Calculations on InGaSb2(110) in I-42d, No. 122 (8.9-Å-thick slab) with HSE03 yield a CBM depth below vacuum of 3.7 eV.